First-principles data

According to r2SCAN, monoclinic SnAuAg₄ (C2) (ε_[001] = -3.6%, uniaxial) (remark: doubtful) has an E_strained − E_unstrained of 5.227 meV atom⁻¹.

At the PBEsol level, rhombohedral MgGeN₂ (R3̄m) ((101̄0)-plane biaxial strain: +1.5%) shows an E_strained − E_unstrained of 5.636 meV atom⁻¹ and an average in-plane stress (σxx + σyy)/2 (tensile > 0) of 6.266 GPa.

At the r2SCAN level, orthorhombic Ta₂O₅ (Cmmm) (under biaxial strain of +2% in the (001) plane, other dimensions fixed) shows an E_strained − E_unstrained of 19.76 meV atom⁻¹ and an average in-plane stress (σxx + σyy)/2 (tensile > 0) of 10.90 GPa.

At the MACE-MPA-0+D3(BJ) (machine-learned potential) level, hexagonal InLaO₃ (P6₃/mmc) (-3% uniaxial deformation along [112̄0], cell otherwise fixed) shows an E_strained − E_unstrained of 9.114 meV atom⁻¹ and a uniaxial tensile stress (negative in compression) of -6.264 GPa.

At the LDA level, monoclinic ordered Mg₀.₂₅Cd₀.₅Hg₀.₂₅S (Pm) (ε_[001] = +2.4%, uniaxial) shows an E_strained − E_unstrained of 2.039 meV atom⁻¹ and a uniaxial tensile stress (negative in compression) of 1.181 GPa.

According to PBEsol, orthorhombic Al₂InNP₂ (Imm2) ((001)-plane biaxial strain: -1.5%) has an E_strained − E_unstrained of 3.410 meV atom⁻¹ and an average in-plane stress (σxx + σyy)/2 (tensile > 0) of -1.987 GPa.

According to CHGNet 0.3.0 (machine-learned potential), orthorhombic Zn₆Au₂CuNb₃ (Cmmm) (-3.6% uniaxial deformation along [010], cell otherwise fixed) has an E_strained − E_unstrained of 9.916 meV atom⁻¹ and a uniaxial tensile stress (negative in compression) of -5.888 GPa.

At the PBEsol level, rock-salt InTe ((111)-plane biaxial strain: +2.4%) (remark: doubtful) shows an E_strained − E_unstrained of 6.310 meV atom⁻¹.

According to PET-OMAD-S (machine-learned potential), monoclinic ordered CdI₁.₅Cl₁.₅ (C2) ((001)-plane biaxial strain: +3%) (remark: doubtful: it relaxed to a cell whose proportions differ from the given one's by over 8%) has an E_strained − E_unstrained of 0.993 meV atom⁻¹ and an average in-plane stress (σxx + σyy)/2 (tensile > 0) of 0.134 GPa.

At the GFN1-xTB (tight binding) level, B2NP (P3m1) (+3% biaxial strain in the (11-20) plane, other dimensions held) shows an E_strained − E_unstrained of 27.85 meV atom⁻¹ and an average in-plane stress (σxx + σyy)/2 (tensile > 0) of 15.57 GPa.

According to OFR2, hexagonal MgCN₂ (P6₃/mmc) (under +6.75% shear between [11̄00] and [0001]) has an E_strained − E_unstrained of 0.489 meV atom⁻¹ and a stress in shear of 0.426 GPa.

At the PBEsol level, Zn5S2Se2Te (R3m) (+1.5% biaxial strain in the (10-10) plane) shows an E_strained − E_unstrained of 3.607 meV atom⁻¹ and an average in-plane stress (σxx + σyy)/2 (tensile > 0) of 1.721 GPa.

According to PBEsol, kesterite ZnCu₂GeS₄ (I4̄) ((110)-plane biaxial strain: -1.5%) has an E_strained − E_unstrained of 4.074 meV atom⁻¹ and an average in-plane stress (σxx + σyy)/2 (tensile > 0) of -2.414 GPa.

According to r2SCAN, Ga2BN2P (Imm2) (+1% uniaxial strain along [001]) has an E_strained − E_unstrained of 0.903 meV atom⁻¹ and a uniaxial tensile stress (negative in compression) of 2.554 GPa.

At the LDA level, tetragonal BiMgRb (P4/nmm) ((110)-plane biaxial strain: -2.25%) shows an E_strained − E_unstrained of 5.857 meV atom⁻¹ and an average in-plane stress (σxx + σyy)/2 (tensile > 0) of -1.321 GPa.

According to vdW-DF-C09, monoclinic AuAgBaF₆ (C2) (under +4.5% shear between [001] and [010]) has an E_strained − E_unstrained of -0.204 meV atom⁻¹ and a stress in shear of -0.077 GPa.